According to r2SCAN+U, the barium iron platinum oxide Ba3Fe2PtO9 (No. 186) (at 300 K) has a cubic anharmonic force as a percentage of the harmonic force at classical thermal displacements of 17, a four-phonon share of heat-carrying phonon scattering in per cent of 10 and a 100 × κ_C/(κ_P + κ_C) of 17. According to r2SCAN+U, Rb2MnF6 (P63mc) has a mean Rb on-site force constant of 37 N/m, a mean Mn on-site force constant of 667 N/m and a mean F on-site force constant of 138 N/m. According to r2SCAN+rVV10, the manganese tin telluride MnSnTe2 (No. 166) has a Mn c-axis RMS displacement at 298 K of 0.124 Å, a root-mean-square displacement of manganese perpendicular to the c axis at 298 K of 0.114 Å, a Sn c-axis RMS displacement at 298 K of 0.116 Å, a root-mean-square displacement of tin perpendicular to the c axis at 298 K of 0.115 Å, a Te c-axis RMS displacement at 298 K of 0.105 Å and a root-mean-square displacement of tellurium perpendicular to the c axis at 298 K of 0.102 Å. At the DFT-r2SCAN level, the magnesium tin nitride MgSnN2 (No. 33) (at 300 K) shows a κ_L along a in a single 100 nm grain of 12 W/m-K, a single-grain lattice thermal conductivity κ_l (b axis, 100 nm grain) of 12 W/m-K and a lattice thermal conductivity along the c axis within a single 100 nm grain of 15 W/m-K. According to r2SCAN+rVV10 and r2SCAN, SrAl2Se2S2 (No. 66) has a Fröhlich α (electrons) of 1.96, a stabilisation energy of the electron polaron of 63 meV, a hole Fröhlich coupling constant of 2.05, a polaron binding energy E_p (holes) of 67 meV, a m_pol (holes) of 1.3 mₑ and an effective longitudinal optical phonon frequency of 31 meV. According to HSE06 + SOC, the titanium gallium carbide Ti3GaC2 (No. 194) has an intrinsic Seebeck coefficient at 300 K of 8 μV/K, an intrinsic Seebeck coefficient at 600 K of 15 μV/K and an intrinsic Seebeck coefficient at 900 K of 19 μV/K. At the r2SCAN+rVV10 level, beta-Cu2HgI4 (No. 121) shows an average vibrational frequency of the copper atoms of 104 1/cm, an average vibrational frequency of the mercury atoms of 60 1/cm and an average vibrational frequency of the iodine atoms of 91 1/cm. At the DFT-r2SCAN level, Er2O2S (P-3m1) (at 300 K) shows a 50% thermal conductivity accumulation frequency of 70 1/cm and a 90% thermal conductivity accumulation frequency of 148 1/cm.